{"formula": "indium gallium aluminum nitride (In₂Ga₃Al₂N₇)", "sg": "Cm", "xc": "GGA-PBEsol", "K0 [GPa]": 172}